LAK on r2SCAN geometries gives a Ga atom (bonded to 4 O; 3.69 Å from the defect) at an O vacancy (charge 0; the missing O was bonded to 1 In and 2 Zn; nearest metals In at 1.7 Å, Zn at 1.7 Å, Zn at 2.9 Å, Ga at 3.1 Å and Ga at 3.3 Å) in underdense amorphous InGaZnO4 of density 5.24 g/cm³ (remark: such values missed their lab check; a learned potential made the glass) a ⁷¹Ga quadrupole coupling constant (C_Q) of 19.2 MHz.